tetragonal NbO(AsO4) (P4/n), Ti substitutional on Nb / r2SCAN with HSE06 band edges (remark: further charges may be stable) / ZPL (e⁻ capture at q = 0): 3.35 eV / lattice reorganization energy λ (e⁻ capture, initial q = 0): 1.56 eV / average vibrational quantum for electron capture by a centre of charge 0: 61 meV / lower limit on the Huang–Rhys factor for electron capture by a center of charge 0: 25.5 / classical energy barrier to non-radiative electron capture by the defect in charge state 0: 0.52 eV / luminescence band maximum for radiative capture of an electron by the defect with charge 0: 1.79 eV